DFT results

r2SCAN gives YFe4P2 [P42/mnm] an atomic volume of 13.9 Å3/atom.
r2SCAN+U gives Cd₂Mn(PO₄)₂ [P1̄] an electron effective mass for density of states calculations of 0.28 mₑ, an effective density of states in the conduction band at room temperature of 3.7e+18 per cm³, an energy of the next same-spin conduction band above the lowest conduction band of 2.29 eV, an energy separation to the opposite-spin conduction band minimum of 0.09 eV, a hole effective mass of 7.6 mₑ and a valence-band density-of-states effective mass of 7.2 mₑ.
r2SCAN predicts that monoclinic Cr₃S₄ has a C44 of 59.9 GPa, a C55 of 53.7 GPa, a C66 of 20.6 GPa, a C15 of -7.7 GPa, a C25 of 10.1 GPa and a C35 of 5.8 GPa.
r2SCAN gives intermetallic SrCu₄Ag [F4̄3m] a plasma frequency ωp of 4.66 eV, a Fermi velocity vF (rms) of 5.01 ×10⁵ m/s and a product of electrical resistivity ρ and carrier mean free path λ of 14.4 ×10⁻¹⁶ Ω m².
r2SCAN gives copper iron sulfide (Cu₃FeS₄) [I4̄2m] a Curie point temperature of 554 K, a MFA critical temperature Tc of 663 K, a θCW of 663 K and a magnon energy bandwidth of 144 meV.
r2SCAN predicts that praseodymium magnesium carbide (Pr₆Mg₂₃C) [Fm3̄m] has a density of states at the Fermi level of 0.65 per eV per atom.
r2SCAN+rVV10 predicts that lanthanum ruthenium telluride (La₆RuTe₅) [C2/m] has a C11 of 88.8 GPa, a C12 of 26.9 GPa, a C13 of 37.8 GPa, a C22 of 85.8 GPa, a C23 of 34.7 GPa and a C33 of 75.8 GPa.
GW (G0W0@r2SCAN) predicts that magnesium niobium oxide (Mg₃Nb₆O₁₁) [P3̄m1] has a calculated electronic band gap of 1.21 eV.